{"compound": "C5H4ClNO2", "space_group": "P21/c", "method": "r2SCAN+rVV10", "electron effective mass along an axis tilted 24 degrees from [101] [m0]": 2.2, "electron effective mass along [010] [m0]": 12, "me* along [10−1] [m0]": 16}
{"compound": "La5C2I9", "space_group": "P-1, triclinic", "method": "r2SCAN+rVV10", "effective electron mass at 4° to the b* axis [m0]": 1.9, "electron effective mass at 28° from the normal to the bc plane [m0]": 3.6, "electron effective mass along an axis tilted 3 degrees from [101] [m0]": 6.0}
{"compound": "CaBa2H6", "space_group": "P-3m1, trigonal", "method": "r2SCAN meta-GGA", "mn* parallel to the (001) plane [m0]": 0.46, "effective electron mass in the c direction [m0]": 0.98}
{"compound": "RuCdTeO6", "space_group": "P-31c, trigonal", "method": "r2SCAN meta-GGA", "mn* parallel to the (001) plane [m0]": 0.98}
{"compound": "MgCuAs", "space_group": "Pnma", "method": "r2SCAN meta-GGA", "effective mass of electrons along the crystallographic a axis [m0]": 0.23, "electron effective mass along [010] [m0]": 0.24, "effective electron mass in the c direction [m0]": 0.28}
{"compound": "Rb2BiNpS4", "space_group": "P2/m", "method": "r2SCAN+rVV10", "electron effective mass along [010] [m0]": 0.24, "electron effective mass at 5° from the normal to the bc plane [m0]": 0.90, "me* (5° from [001]) [m0]": 2.2}
{"compound": "monoclinic ZnCl2", "method": "r2SCAN+rVV10", "me* (5° from [001]) [m0]": 0.40, "electron effective mass along [010] [m0]": 0.44, "electron effective mass at 5° from the normal to the bc plane [m0]": 0.45}
{"compound": "DySrCsCl6", "space_group": "P312, trigonal", "method": "r2SCAN+rVV10", "mn* parallel to the (001) plane [m0]": 3.9, "effective electron mass in the c direction [m0]": 5.6}
{"compound": "RbHgFe2Br8", "space_group": "P-1", "method": "r2SCAN+U+rVV10", "conduction-band effective mass at 20° from the a axis [m0]": 20}
{"compound": "PaNiLiS3", "space_group": "P2_1/m, monoclinic", "method": "r2SCAN meta-GGA", "electron effective mass along [010] [m0]": 7.7, "effective mass of electrons along the crystallographic a axis [m0]": 8.2, "effective mass of electrons along the ab-plane normal [m0]": 18}
{"compound": "Li3AlF6", "space_group": "C2/c", "method": "r2SCAN meta-GGA", "conduction-band effective mass at 4° from the a axis [m0]": 0.69, "me* perpendicular to that axis [m0]": 0.70}
{"compound": "Cm2PoO2", "space_group": "I4/mmm, tetragonal", "method": "r2SCAN meta-GGA", "mn* parallel to the (001) plane [m0]": 1.8, "effective electron mass in the c direction [m0]": 20}
{"compound": "V3TiLi3O8", "space_group": "C2/m, monoclinic", "method": "r2SCAN+U", "electron effective mass along an axis tilted 2 degrees from [10−1] [m0]": 1.7, "electron effective mass along [010] [m0]": 1.7, "conduction-band effective mass at 22° from the normal to the (001) plane [m0]": 4.2}
{"compound": "Sc2NiGeO6", "space_group": "R3, rhombohedral", "method": "r2SCAN+U", "mn* parallel to the (001) plane [m0]": 11, "effective electron mass in the c direction [m0]": 8.2}
{"compound": "Al2MgTe4", "space_group": "I-42m, tetragonal", "method": "r2SCAN+rVV10", "mn* parallel to the (001) plane [m0]": 0.41, "effective electron mass in the c direction [m0]": 0.34}
{"compound": "K3FeO2", "space_group": "P41212", "method": "r2SCAN meta-GGA", "mn* parallel to the (001) plane [m0]": 1.2, "effective electron mass in the c direction [m0]": 6.9}
{"compound": "Ni4Ti3As4", "space_group": "I-42m, tetragonal", "method": "r2SCAN meta-GGA", "mn* parallel to the (001) plane [m0]": 2.1, "effective electron mass in the c direction [m0]": 1.0}
{"compound": "SnPdSe4", "space_group": "C2/m, monoclinic", "method": "r2SCAN+rVV10", "electron effective mass along [010] [m0]": 0.36, "conduction-band effective mass at 14° from the a axis [m0]": 0.41, "conduction-band effective mass at 14° from the normal to the (001) plane [m0]": 1.9}
{"compound": "SmNd2Rb3O6", "space_group": "C2/m, monoclinic", "method": "r2SCAN meta-GGA", "electron effective mass along [010] [m0]": 0.61, "effective electron mass along a* [m0]": 0.61, "effective electron mass in the c direction [m0]": 0.62}
{"compound": "InCa2SbO6", "space_group": "P2_1/c, monoclinic", "method": "r2SCAN meta-GGA", "electron effective mass along [010] [m0]": 0.39, "conduction-band effective mass at 11° from the normal to the (001) plane [m0]": 0.43, "conduction-band effective mass at 11° from the a axis [m0]": 0.46}
{"compound": "CaNb2O6", "space_group": "Pbcn", "method": "r2SCAN meta-GGA", "effective electron mass in the c direction [m0]": 3.1, "electron effective mass along [010] [m0]": 25}
{"compound": "VSe2Br2", "space_group": "P-1", "method": "r2SCAN+rVV10", "conduction-band effective mass at 24° from the a axis [m0]": 3.5, "effective electron mass at 16° to the b* axis [m0]": 6.6, "me* (16° from [001]) [m0]": 15}
{"compound": "C2H7Cl2MnNO2", "space_group": "C2/c", "method": "r2SCAN+U+rVV10", "effective mass of electrons along the crystallographic a axis [m0]": 4.0, "electron effective mass along [010] [m0]": 6.4}
{"compound": "SrH4P2O4", "space_group": "C2/c, monoclinic", "method": "r2SCAN+rVV10", "me* (4° from [001]) [m0]": 1.3, "electron effective mass along [010] [m0]": 2.1, "electron effective mass at 4° from the normal to the bc plane [m0]": 3.4}